DFT results

| crystal | space group | system | method | remark | bulk resistivity at room temperature [μΩ·cm] | measured |
|---|---|---|---|---|---|---|
| RhPtZnIn | Pmmm, no. 47 | - | GGA-PBEsol | - | 7.1 | - |
| Ti2HfCN2 | Imm2, no. 44 | using the Ti2NbCN2 cell parameters | r²SCAN | - | 15.0 | - |
| TaMo2W3 | P4/mmm, no. 123 | - | r²SCAN | - | 5.6 | - |
| V2In | I4/mmm, no. 139 | - | GGA-PBEsol | - | 16.2 | - |
| Zr3Cu4Ga2 | P-62m | - | r²SCAN | - | 48.7 | - |
| TiVW | P3m1 | - | r²SCAN | - | 30.1 | - |
| HfMo5Ge2 | P-4m2, no. 115 | - | GGA-PBEsol | - | 27.5 | - |
| CaNiGa6 | P4/mmm | on the lattice of CaAuGa6 | r²SCAN | - | 20.8 | - |
| La2N | P-3m1, no. 164 | - | GGA-PBEsol | - | 33.2 | - |
| V6CN2 | P312, no. 149 | using the Ta6CN2 cell parameters | r²SCAN | doubtful | 195.9 | - |
| ZrPd2 | Fddd, no. 70 | - | GGA-PBEsol | - | 26.2 | - |
| ScNi | Pm-3m, no. 221 | - | r²SCAN | - | 8.4 | - |
| rutile-type iridium oxide | - | uniaxial [001] strain of -1.5% | GGA-PBEsol | - | 8.0 | unstrained IrO2 (rutile, P42/mnm): resistivity 35 μΩ cm (bulk) |
| NbVMo2 | P4/mmm, no. 123 | - | GGA-PBEsol | - | 4.9 | - |
| SrYPtGa | Amm2, no. 38 | - | r²SCAN | - | 69.7 | - |
| LaPdGaSn | R3m, no. 160 | using the LaPdGaAl cell parameters | r²SCAN | - | 28.0 | - |
| fluorite-type cobalt disilicide | - | - | GGA-PBEsol | - | 9.1 | resistivity 15 μΩ cm (fluorite, 298 K, approximate) |
| ordered Ta0.5Nb0.5N | P-6, no. 174 | using the TaWN2 cell parameters | GGA-PBEsol | - | 15.5 | - |
| ZnLaRu2Ge2 | P4mm | on the lattice of MgLaRu2Ge2 | r²SCAN | - | 81.0 | - |
| Ni2PdSn | Cmcm, no. 63 | - | r²SCAN | - | 12.2 | - |
| BaAuCuZn | R3m, no. 160 | - | GGA-PBEsol | - | 21.2 | - |
| CaYPt4Zn2 | P-6m2 | - | r²SCAN | - | 23.8 | - |
| Pd3Zn | P-6m2, no. 187 | - | r²SCAN | - | 5.3 | - |
| PtNi3Al4 | Cmmm | - | r²SCAN | - | 10.0 | - |